Compound, Symmetry, System, Theory, Result
YZn₂Ga₂, I4/mmm, -, HSEsol, bulk modulus 88 GPa
ilmenite-type CuVO₃, R-3, "Ir substituting for vanadium (Ir(V)), 1 out of 8", r2SCAN, lattice constant a 4.938 Å; lattice constant c 14.11 Å; mean distance from the doped site to its 3 nearest neighbours 1.995 Å; change in volume per atom 0.718 %
Y₈RuCu₂, C2/m, "(110) slab, thickness t = 9.6 Å", SG4, work function 2.90 eV
Ba3Zn4Ge2, C2/m, "(110) surface, 12.4 Å film", r2SCAN, computed band gap 0.00 eV
Cs₂FeF₄, I4/mmm, -, PBE0, computed band gap 4.36 eV
Sc2RhIn8, P4/mmm, "neutral In vacancy (site 1 of 3), 33-atom cell", r2SCAN, density of states within about 0.4 eV of the Fermi level 0.356 states/eV per atom
In₅GaP₆, C222, "neutral In vacancy (VIn) (site 3 of 3), 24 atoms/cell", PBEsol, computed widest gap near the Fermi level 0.649 eV; computed gap between filled and empty levels 0.000 eV
Pb2Sn2S3Se, P4mm, "(110) surface, 8.8 Å film", HSE06, mean distance to the nearest neighbour 2.713 Å; distance between the film's outermost nuclei 5.794 Å; shortest distance between two atoms 2.555 Å